Calculations on ZnAsP (I212121) with DFT (LDA) yield an average volume per atom of 18.9 Å³ per atom. With DFT-r2SCAN, we obtain for ordered Hf$_{0.5}$Ti$_{0.5}$B$_{2}$ (Immm, orthorhombic) a λ of 0.120 and an electron mean free path at 300 K of 39.26 nm. With DFT-r2SCAN, we obtain for AuAg (C2/m, monoclinic) an average volume per atom of 17.4 Å³ per atom. Calculations on Ag$_{2}$CuAsS$_{4}$ (I$\bar{4}$2m, tetragonal) with DFT-PBEsol yield a stiffness matrix element C44 of 28.18 GPa, a VRH Poisson's ratio of 0.365, an aggregate compressional wave velocity V$_{P}$ of 4.498 km s⁻¹, a polycrystalline transverse sound velocity of 2.075 km s⁻¹ and an elastic-constant Debye temperature T$_{D}$ of 255.1 K. With PBEsol+D3, we obtain for Zn$_{2}$SiGeSe$_{6}$ (R3, rhombohedral) (remark: doubtful: it includes the strain energy of another functional's geometry) an excess enthalpy over a mechanical mixture of R$\bar{3}$ ZnGeSe$_{3}$ and R$\bar{3}$ ZnSiSe$_{3}$ of 0.478 meV per atom. Calculations on Cu$_{4}$SnSiS$_{6}$ (Cm, monoclinic) (-2.4% biaxial strain in the (001) plane) with PET-OMat-S (machine-learned potential) yield an average volume per atom of 18.5 Å³ per atom. With DFT-r2SCAN, we obtain for BaCaCuAg (Amm2, orthorhombic) (on the lattice of BaCaAuAg) a λ of 0.361 and an electron mean free path at 300 K of 7.157 nm. Calculations on TiIrRhIn (I$\bar{4}$m2, tetragonal) (+1% biaxial strain in the (001) plane, other dimensions held) with DFT-PBEsol yield a lowest optical phonon frequency at Γ (imaginary shown as negative) of 132.4 cm-1. With HLE17, we obtain for Na$_{2}$AgPoF (P4/mmm, tetragonal) a density of states within about 0.4 eV of the Fermi energy of 0.050 states/eV per atom. With HSE06+D3(BJ), we obtain for HfNb2S6 (P-31m) a formation energy from the elements of -1.39 eV per atom. Calculations on RbZn$_{2}$BO$_{3}$Cl$_{2}$ (R32, rhombohedral) with DFT-r2SCAN yield a lowest optical phonon frequency at Γ (imaginary shown as negative) of 38.08 cm-1, a direction-averaged optical dielectric constant of 2.392, an isotropically averaged refractive index n(λ → ∞) of 1.547 and a linear birefringence (e-ray index minus o-ray index) of -0.004. With DFT (LDA), we obtain for ScGa$_{2}$AlN$_{4}$ (R$\bar{3}$m, rhombohedral) an effective mass of electrons of 0.51 m_e. Calculations on SrCuBiS$_{3}$ (Cmcm, orthorhombic) with DFT-r2SCAN (remark: doubtful) yield a harmonic average of the effective mass of holes over crystal directions of 1.937 m_e. With HSEsol, we obtain for Li$_{2}$AgCu$_{2}$ (I4/mmm, tetragonal) (remark: doubtful: the cell and its end members may not have kept one structure) an excess enthalpy over a mechanical mixture of I4/mmm Ag$_{3}$Cu$_{2}$ and I4/mmm Li$_{3}$Cu$_{2}$ of -70.89 meV per atom. Calculations on La$_{2}$Ag$_{2}$SiZn (P3m1, trigonal) with r2SCAN+SOC (remark: doubtful: it includes the strain energy of another functional's geometry) yield a formation energy from the elements of -0.44 eV per atom. Calculations on ZnHfN$_{2}$ (P3m1, trigonal) (at 10 GPa) with GW (G0W0 from r2SCAN) yield a theoretical band gap of 3.33 eV. With DFT-r2SCAN, we obtain for SrMgS4 (I222) a formation energy from the elements of -1.27 eV per atom. Calculations on BiInF4 (C2/c) with DFT-PBEsol yield a theoretical minimum direct band gap of 2.269 eV. Calculations on ordered AlAs$_{0.75}$Sb$_{0.25}$ (Pmm2, orthorhombic) (+1% biaxial strain in the (001) plane) with DFT-r2SCAN yield an average volume per atom of 24.7 Å³ per atom. With DFT-HSE06, we obtain for Ag$_{5}$Al (P4/mmm, tetragonal) (at 1.5 GPa) an average volume per atom of 17.0 Å³ per atom. Calculations on Pd$_{4}$Se (P$\bar{4}$2$_{1}$c, tetragonal) (-2% biaxial strain in the (001) plane) with DFT-r2SCAN yield a strain perpendicular to the (001) plane of 3.195 %. With HSE06+D3(BJ), we obtain for Hg$_{3}$As$_{2}$I$_{2}$ (P$\bar{1}$, triclinic) an average volume per atom of 29.8 Å³ per atom. Calculations on BeGaAlSe$_{4}$ (I$\bar{4}$, tetragonal) (+1.6% biaxial strain in the (001) plane) with DFT-HSE06 yield an a-axis length of 5.519 angstrom, a unit-cell parameter c of 10.52 angstrom, a ρ$_{calc}$ of 4.370 g/cc, an average nearest-neighbor distance of 2.298 angstrom, a shortest Al–neighbor distance in the first coordination shell of 2.415 angstrom and a distance from aluminum to the furthest atom in its first coordination sphere of 2.415 angstrom. With SevenNet-l3i5 (machine-learned potential), we obtain for CaBiS2Cl (C2/m) a lowest optical phonon frequency at Γ (imaginary shown as negative) of 26.71 cm-1. With PET-OMAD-S (machine-learned potential), we obtain for NbNO (I4$_{1}$md, tetragonal) an isotropic average of the lattice thermal conductivity tensor at 300 K of 5.468 W m-1 K-1, a κ$_{lat}$ ⊥ c at 300 K of 7.106 W m-1 K-1, a lattice thermal conductivity in the c direction at 300 K of 2.192 W m-1 K-1 and an average κ$_{L}$ at 300 K (isotopically pure) of 5.469 W m-1 K-1. With DFT-PBEsol, we obtain for CoNi$_{3}$Ag$_{2}$ (P2/m, monoclinic) a density of states within about 0.2 eV of the Fermi energy of 1.168 states/eV per atom, a spin polarization P close to the Fermi level of -69.08 %, a shear modulus (VRH average) of 60.63 GPa, an E$_{VRH}$ of 163.0 GPa, a maximum local spin moment of 1.796 Bohr magnetons and a VRH Poisson's ratio of 0.344. Calculations on WMoO4 (Cmmm) with r2SCAN-L yield an average volume per atom of 11.1 Å³ per atom. With HSEsol, we obtain for ZrNbAl (P6$_{3}$/mmc, hexagonal) a lowest optical phonon frequency at Γ (imaginary shown as negative) of 112.2 cm-1. With HSE06+D3(BJ), we obtain for HfTiPtSe6 (P3m1) a formation energy from the elements of -1.07 eV per atom. Calculations on Be$_{2}$CuAlTe$_{4}$ (I$\bar{4}$2m, tetragonal) (at 4.5 GPa) with DFT (LDA) yield a theoretical band gap of 1.31 eV. Calculations on BeCuAgGeS$_{4}$ (I$\bar{4}$, tetragonal) with MACE-MPA-0 (machine-learned potential) yield a lowest optical phonon frequency at Γ (imaginary shown as negative) of 64.44 cm-1. Calculations on Y$_{3}$ScC$_{2}$ (R$\bar{3}$m, rhombohedral) with HSE12s yield an average volume per atom of 21.7 Å³ per atom.